According to MACE-MPA-0 (machine-learned potential), YBi3C6N12 [R3] has a shear modulus (VRH average) of 17.35 GPa, a modulus of elasticity (Hill average) of 48.57 GPa, a highest Γ-point phonon frequency of the simulation cell of 2244 cm⁻¹, a ΔH$_{mix}$ relative to Y$_2$C$_3$N$_6$ (R$\bar{3}$c) and Bi$_2$C$_3$N$_6$ (R$\bar{3}$c) of -1.089 meV per atom, a Hill-averaged Poisson ratio of 0.400 and a speed of sound (longitudinal, polycrystalline) of 4.991 km s⁻¹.
According to SevenNet-l3i5 (machine-learned potential), YPd$_7$Si$_2$ [I4/mmm, No. 139] has a shear modulus (VRH average) of 48.34 GPa, a modulus of elasticity (Hill average) of 131.1 GPa, an elastic constant C$_{11}$ of 208.8 GPa, an elastic constant C$_{12}$ of 136.8 GPa, an elastic constant C$_{13}$ of 113.8 GPa and an elastic constant C$_{33}$ of 222.3 GPa.
According to SevenNet-0 (machine-learned potential), GdPd$_2$Si [Pnma, No. 62] has a shear modulus (VRH average) of 32.28 GPa, a modulus of elasticity (Hill average) of 88.77 GPa, a Hill-averaged Poisson ratio of 0.375, a speed of sound (longitudinal, polycrystalline) of 4.212 km s⁻¹, a transverse acoustic velocity v$_T$ in polycrystalline form of 1.884 km s⁻¹ and a Debye temperature Θ$_D$ from the average sound velocity of 240.7 K.
According to N12, Sr$_4$O$_3$ [P$\bar{4}$3m, No. 215] has a shear modulus (VRH average) of 14.15 GPa, a modulus of elasticity (Hill average) of 38.37 GPa, an elastic constant C$_{11}$ of 53.08 GPa, an elastic constant C$_{12}$ of 39.77 GPa, an elastic constant C$_{44}$ of 23.34 GPa and a Hill-averaged Poisson ratio of 0.355.
According to PET-OMat-S (machine-learned potential), CsRbMnI$_6$ [F$\bar{4}$3m, No. 216] has a shear modulus (VRH average) of 5.73 GPa, a modulus of elasticity (Hill average) of 14.64 GPa, a highest Γ-point phonon frequency of the simulation cell of 203.4 cm⁻¹, a ΔH$_{mix}$ relative to Rb$_2$MnI$_6$ (Fm$\bar{3}$m) and Cs$_2$MnI$_6$ (Fm$\bar{3}$m) of 0.860 meV per atom and a Hill-averaged Poisson ratio of 0.277.
At the SevenNet-0 (machine-learned potential) level, Zn$_3$RuOs$_2$F$_{18}$ [P3, No. 143] shows a shear modulus (VRH average) of 13.37 GPa, a modulus of elasticity (Hill average) of 32.52 GPa, an elastic constant C$_{11}$ of 30.70 GPa, an elastic constant C$_{12}$ of 4.62 GPa, an elastic constant C$_{13}$ of 15.88 GPa and an elastic constant C$_{33}$ of 51.55 GPa.
According to GAM, Sr$_3$CaS$_4$ [Cmmm, No. 65] has a shear modulus (VRH average) of 33.50 GPa, a modulus of elasticity (Hill average) of 81.88 GPa, a Hill-averaged Poisson ratio of 0.222, a speed of sound (longitudinal, polycrystalline) of 5.334 km s⁻¹, a transverse acoustic velocity v$_T$ in polycrystalline form of 3.187 km s⁻¹ and a Debye temperature Θ$_D$ from the average sound velocity of 349.4 K.
According to PET-OMat-S (machine-learned potential), MoPtPdNi [P4mm] has a shear modulus (VRH average) of 83.68 GPa, a modulus of elasticity (Hill average) of 221.5 GPa, an elastic constant C$_{11}$ of 360.9 GPa, an elastic constant C$_{12}$ of 112.1 GPa, an elastic constant C$_{13}$ of 167.8 GPa and an elastic constant C$_{33}$ of 269.6 GPa.
At the GGA-PBEsol level, gallium tantalate (GaTaO$_4$) [C2/m, No. 12] shows a shear modulus (VRH average) of 56.62 GPa, a modulus of elasticity (Hill average) of 153.8 GPa, a Hill-averaged Poisson ratio of 0.358, a speed of sound (longitudinal, polycrystalline) of 6.072 km s⁻¹ and a transverse acoustic velocity v$_T$ in polycrystalline form of 2.856 km s⁻¹.
According to rVV10, Na3SeH [Pm-3m] has a shear modulus (VRH average) of 21.43 GPa, a modulus of elasticity (Hill average) of 51.47 GPa, an elastic constant C$_{11}$ of 58.53 GPa, an elastic constant C$_{12}$ of 13.71 GPa, an elastic constant C$_{44}$ of 20.80 GPa and a Hill-averaged Poisson ratio of 0.201.
According to PET-OMAD-S (machine-learned potential), Ba$_5$Ga$_2$Bi$_5$ [C2/m, No. 12] has a shear modulus (VRH average) of 15.64 GPa, a modulus of elasticity (Hill average) of 39.79 GPa, a Hill-averaged Poisson ratio of 0.272, a speed of sound (longitudinal, polycrystalline) of 2.641 km s⁻¹, a transverse acoustic velocity v$_T$ in polycrystalline form of 1.477 km s⁻¹ and a Debye temperature Θ$_D$ from the average sound velocity of 148.1 K.
At the PET-OMat-S (machine-learned potential) level, Nb$_2$Mn$_3$Al [P6$_3$/mmc, No. 194] shows a shear modulus (VRH average) of 82.80 GPa, a modulus of elasticity (Hill average) of 214.8 GPa, an elastic constant C$_{11}$ of 289.4 GPa, an elastic constant C$_{12}$ of 136.7 GPa, an elastic constant C$_{13}$ of 103.7 GPa and an elastic constant C$_{33}$ of 321.0 GPa.
At the PET-OMat-S (machine-learned potential) level, Nb$_2$AuC [R3m, No. 160] shows a shear modulus (VRH average) of 63.15 GPa, a modulus of elasticity (Hill average) of 169.0 GPa, an elastic constant C$_{11}$ of 261.4 GPa, an elastic constant C$_{12}$ of 106.6 GPa, an elastic constant C$_{13}$ of 145.2 GPa and an elastic constant C$_{33}$ of 253.8 GPa.
According to SevenNet-0 (machine-learned potential), Ni$_6$In$_2$N [Fm$\bar{3}$m, No. 225] has a shear modulus (VRH average) of 42.17 GPa, a modulus of elasticity (Hill average) of 117.7 GPa, an elastic constant C$_{11}$ of 235.2 GPa, an elastic constant C$_{12}$ of 164.4 GPa, an elastic constant C$_{44}$ of 47.41 GPa and a Hill-averaged Poisson ratio of 0.396.
At the PET-OMat-S (machine-learned potential) level, W$_2$CoRuCu$_3$Ni [C2/m, No. 12] shows a shear modulus (VRH average) of 59.76 GPa, a modulus of elasticity (Hill average) of 164.2 GPa, a highest Γ-point phonon frequency of the simulation cell of 245.2 cm⁻¹, a Hill-averaged Poisson ratio of 0.374, a speed of sound (longitudinal, polycrystalline) of 4.870 km s⁻¹ and a transverse acoustic velocity v$_T$ in polycrystalline form of 2.187 km s⁻¹.
According to GGA-PBEsol, PbSn$_2$SSe$_2$ [I4/mmm, No. 139] has a shear modulus (VRH average) of 29.25 GPa, a modulus of elasticity (Hill average) of 74.97 GPa, an elastic constant C$_{11}$ of 95.06 GPa, an elastic constant C$_{12}$ of 63.69 GPa, an elastic constant C$_{13}$ of 12.99 GPa and an elastic constant C$_{33}$ of 145.0 GPa.
According to r²SCAN, CsI$_2$ [C2/m, No. 12] has a shear modulus (VRH average) of 2.46 GPa, a modulus of elasticity (Hill average) of 6.66 GPa, a Hill-averaged Poisson ratio of 0.356, a speed of sound (longitudinal, polycrystalline) of 1.726 km s⁻¹, a transverse acoustic velocity v$_T$ in polycrystalline form of 0.817 km s⁻¹ and a Debye temperature Θ$_D$ from the average sound velocity of 70.65 K.
According to EAM (force field), Co2Pt2Ni3 [I4/mmm] has a shear modulus (VRH average) of 54.06 GPa, a modulus of elasticity (Hill average) of 147.4 GPa, an elastic constant C$_{11}$ of 270.1 GPa, an elastic constant C$_{12}$ of 130.9 GPa, an elastic constant C$_{13}$ of 166.8 GPa and an elastic constant C$_{33}$ of 179.7 GPa.
According to r2SCAN+D3(BJ), gallium(II) sulfide (GaS) [C2/m, No. 12] has a shear modulus (VRH average) of 25.25 GPa and a modulus of elasticity (Hill average) of 62.50 GPa.
At the PET-OMat-S (machine-learned potential) level, La$_2$Ni$_2$Au [Cmmm, No. 65] shows a shear modulus (VRH average) of 21.27 GPa, a modulus of elasticity (Hill average) of 58.03 GPa and a Hill-averaged Poisson ratio of 0.364.
At the PET-OMat-S (machine-learned potential) level, ScFeIrRh [F$\bar{4}$3m, No. 216] shows a shear modulus (VRH average) of 64.40 GPa, a modulus of elasticity (Hill average) of 171.9 GPa, an elastic constant C$_{11}$ of 240.2 GPa, an elastic constant C$_{12}$ of 140.0 GPa, an elastic constant C$_{44}$ of 76.19 GPa and a Hill-averaged Poisson ratio of 0.335.
According to PET-OMAD-S (machine-learned potential), TaSi$_7$C$_8$ [R3m, No. 160] has a shear modulus (VRH average) of 111.8 GPa, a modulus of elasticity (Hill average) of 284.8 GPa, an elastic constant C$_{11}$ of 430.4 GPa, an elastic constant C$_{12}$ of 98.93 GPa, an elastic constant C$_{13}$ of 88.18 GPa and an elastic constant C$_{33}$ of 473.9 GPa.
At the GGA-PBEsol level, Mg2HgZnS4 [I-42m] shows a shear modulus (VRH average) of 20.51 GPa, a modulus of elasticity (Hill average) of 55.53 GPa, an elastic constant C$_{11}$ of 80.40 GPa, an elastic constant C$_{12}$ of 57.01 GPa, an elastic constant C$_{13}$ of 54.73 GPa and an elastic constant C$_{33}$ of 76.03 GPa.
At the MACE-MPA-0 (machine-learned potential) level, Ti$_2$NiSi$_2$ [P4/mbm, No. 127] shows a shear modulus (VRH average) of 87.75 GPa, a modulus of elasticity (Hill average) of 223.9 GPa, an elastic constant C$_{11}$ of 253.1 GPa, an elastic constant C$_{12}$ of 105.9 GPa, an elastic constant C$_{13}$ of 133.9 GPa and an elastic constant C$_{33}$ of 247.3 GPa.